PBEsol gives rhombohedral RbScIn2Cl6 in R3 (remark: doubtful) an average electron effective mass of 2.87 m_0.